Simulation summary

FeRu3Zn2Si2 (I4mm) by DFT-PBE -> net magnetization 0.3 Bohr magnetons per atom
Ni₇Gd₃B₂ (P6₃/mmc, #194) by PBE+U -> net magnetization 1.8 Bohr magnetons per atom; vs measured: saturation moment per atom 1.74 μB (4.2 K, at 7 T)
CaMnO3 (Pm-3m), at 7.5 GPa by DFT-PBEsol -> net magnetization 0.0 Bohr magnetons per atom
VPtTe4 (P2/m), -1% biaxial strain in the (001) plane by PBE+D3(BJ) -> net magnetization 0.3 Bohr magnetons per atom
BiGaFe₃Mn₃ (P6̄m2, #187), ε_[0001] = -3%, uniaxial by SCAN -> net magnetization 1.7 Bohr magnetons per atom
MnCr₂O₄ (manganese(II) chromite) (F4̄3m, #216) by DFT-PBEsol -> net magnetization 0.9 Bohr magnetons per atom; vs measured: MnCr2O4 (spinel, Fd-3m): saturation moment per atom 0.171 μB (net moment below Curie temperature, conical spiral structure)
TiCoSbO₆ (P4₂nm, #102) by PBE+U -> net magnetization 0.0 Bohr magnetons per atom
FeCuCa₂O₄ (P4/mmm, #123), under biaxial strain of +2.4% in the (001) plane by DFT-PBEsol -> net magnetization 0.4 Bohr magnetons per atom